Computed values

densified amorphous SiO2, reaction Si-O + H2O → Si-OH + H-O of one molecule with one Si-O bond, at the bond with the lowest transition state found / r²SCAN on r²SCAN+rVV10 geometries (remark: barely checked against measurements; the glass is a bond-switching model; probably about 0.2 eV too low, to judge by coupled cluster on molecules) / activation barrier (from the molecule's lowest state beside the bond) 0.51 eV
amorphous InGaZnO4 of low density (5.53 g/cm³), Zn atom (bonded to 4 O; 3.26 Å from the defect) at an O vacancy holding two H (charge +2; as one H on metal and a hydroxyl; the missing O was bonded to 3 In and 1 Ga; nearest metals Ga at 1.9 Å, In at 2.3 Å, In at 2.4 Å, In at 2.6 Å and In at 3.5 Å) / HSE06 on r²SCAN geometries (remark: such values missed their lab check; a learned potential made the glass; includes a lasting rearrangement of the glass) / quadrupole coupling C_Q of ⁶⁷Zn -24.3 MHz